First-principles data

Si2CGe (space group Pmn21), Al substituting for Si (4-fold site), 1 in 16 by GGA-PBEsol -> density of states within about 0.4 eV of the Fermi level 0.141 states/eV per atom
AlRh3 (space group P6_3/mmc) by LDA -> density of states within about 0.4 eV of the Fermi level 0.938 states/eV per atom
CoNiSi4 (space group Pmmn) by r²SCAN -> density of states within about 0.4 eV of the Fermi level 0.173 states/eV per atom
PdPtSi2 (space group P2_1/m) by GGA-PBEsol -> density of states within about 0.4 eV of the Fermi level 0.247 states/eV per atom